Computed values

* trigonal ZnSiN2 [P3m1, trigonal], indium-for-silicon substitution, -0.75% biaxial strain in the (0001) plane (indexed on the ordered cell), 11.1% In doping: DFT (PBEsol) (remark: doubtful) total magnetic moment per cell 0.325 μ_B, maximum site-projected spin moment 0.044 μ_B
* orthorhombic In6P5As [C222, orthorhombic], germanium-for-phosphorus substitution (site 1 of 3), with 10% germanium: DFT (PBEsol) (remark: doubtful) total magnetic moment per cell 0.203 μ_B, maximum site-projected spin moment 0.024 μ_B
* rhombohedral GdNa3Br6 [R3, rhombohedral], neutral missing sodium atom (site 2 of 3), periodic cell with 30 atoms: DFT (PBE) (remark: doubtful) total magnetic moment per cell 21 μ_B, maximum site-projected spin moment 6.764 μ_B
* orthorhombic GaLaBaO4 [P2_12_12_1, orthorhombic], germanium-for-gallium substitution, on 1 of 4 sublattice sites: DFT (PBE) total magnetic moment per cell 0.999 μ_B, maximum site-projected spin moment 0.224 μ_B
* rhombohedral Zn3Mg2O5 [R-3m, rhombohedral], copper-for-zinc substitution (site 1 of 2), with 16.7% copper: r2SCAN meta-GGA total magnetic moment per cell 1 μ_B, maximum site-projected spin moment 0.649 μ_B
* monoclinic Zn2Mg3O5 [C2/m, monoclinic], neutral missing magnesium atom (site 2 of 2), periodic cell with 30 atoms: rSCAN (remark: doubtful) total magnetic moment per cell 2 μ_B
* Ge3Si3N8 [P-6], neutral N interstitial, 28-atom cell: RPBE total magnetic moment per cell 1 μ_B, maximum site-projected spin moment 0.186 μ_B
* A-type Y2O3, nitrogen-for-oxygen substitution (6-fold site), with 16.7% nitrogen: vdW-DF-C09 total magnetic moment per cell 1 μ_B, maximum site-projected spin moment 0.781 μ_B
* InGa2N3 [P63mc], Fe substituting for Ga (site 1 of 2), 1 in 12: DFT (PBE) total magnetic moment per cell 5 μ_B, maximum site-projected spin moment 3.441 μ_B
* trigonal Mg2SiO4 [P-3m1, trigonal], nitrogen-for-oxygen substitution (site 1 of 2), on 1 of 24 sublattice sites: r²SCAN+D4 total magnetic moment per cell 1 μ_B, maximum site-projected spin moment 0.478 μ_B
* orthorhombic GeSi3O8 [Pmmm, orthorhombic], neutral missing silicon atom (site 2 of 3), periodic cell with 36 atoms: DFT (PBE) (remark: doubtful: the moment doesn't fit the electron count, so bands are partly filled on this k-mesh) total magnetic moment per cell 1.589 μ_B, maximum site-projected spin moment 0.241 μ_B
* orthorhombic ZnMg3O4 [Cmmm, orthorhombic], antimony-for-magnesium substitution (site 1 of 2), 16.7% Sb doping, in-plane biaxial strain of -1%, (001) orientation (pseudocubic {110}): DFT (PBE) (remark: doubtful) total magnetic moment per cell 0.150 μ_B, maximum site-projected spin moment 0.029 μ_B
* phenacite-type Ge3N4, neutral missing germanium atom, periodic cell with 28 atoms: DFT (PBEsol) total magnetic moment per cell 4.001 μ_B
* CoF2 [P42/mnm], neutral Co vacancy, 24-atom cell: DFT (PBEsol) total magnetic moment per cell 23 μ_B, maximum site-projected spin moment 2.803 μ_B
* MgCdTe2 [P3m1], neutral Mg vacancy, 36-atom cell: DFT (PBEsol) (remark: doubtful) total magnetic moment per cell 0.484 μ_B, maximum site-projected spin moment 0.047 μ_B
* WMoSe2Te2 [P-6m2], neutral Se-on-W antisite, 24-atom cell: DFT-LDA (remark: doubtful) total magnetic moment per cell 0.225 μ_B, maximum site-projected spin moment 0.080 μ_B
* 2H-AlP, neutral missing aluminum atom, periodic cell with 48 atoms: DFT (PBEsol) (remark: doubtful: the moment doesn't fit the electron count, so bands are partly filled on this k-mesh) total magnetic moment per cell 2.447 μ_B, maximum site-projected spin moment 0.242 μ_B
* trigonal ZnMgO2 [P3m1, trigonal], iron-for-zinc substitution, on 1 of 9 sublattice sites: DFT (PBEsol) (remark: doubtful: the moment doesn't fit the electron count, so bands are partly filled on this k-mesh) total magnetic moment per cell 4.175 μ_B, maximum site-projected spin moment 3.563 μ_B
* GeSb2Te4, cadmium-for-antimony substitution (site 1 of 2) in a sheet, on 1 of 8 sublattice sites: HSE03 (remark: doubtful) total magnetic moment per cell 0.500 μ_B, maximum site-projected spin moment 0.035 μ_B
* trigonal GaIn3Se2S2 [P3m1, trigonal], tin-for-indium substitution (next to 1 In and 3 S), on 1 of 12 sublattice sites: PBEsol+D3(BJ) (remark: doubtful: the moment doesn't fit the electron count, so bands are partly filled on this k-mesh) total magnetic moment per cell 0.563 μ_B, maximum site-projected spin moment 0.075 μ_B
* rock-salt CaS [Fm-3m, cubic], phosphorus-for-sulfur substitution, with 12.5% phosphorus: DFT (PBE) total magnetic moment per cell 0.906 μ_B, maximum site-projected spin moment 0.419 μ_B
* monoclinic V3Ga3N8 [Pm, monoclinic], carbon-for-nitrogen substitution (site 3 of 8), on 1 of 16 sublattice sites: DFT (PBEsol) total magnetic moment per cell 0.999 μ_B, maximum site-projected spin moment 0.289 μ_B
* trigonal Zn2MgO3 [P3m1, trigonal], nitrogen-for-oxygen substitution (next to 3 Mg and 1 Zn), with 16.7% nitrogen: DFT (PBE) total magnetic moment per cell 0.951 μ_B, maximum site-projected spin moment 0.603 μ_B
* hexagonal BN [P-6m2, hexagonal], neutral missing nitrogen atom (site 2 of 2), periodic cell with 36 atoms: r2SCAN meta-GGA total magnetic moment per cell 1 μ_B, maximum site-projected spin moment 0.045 μ_B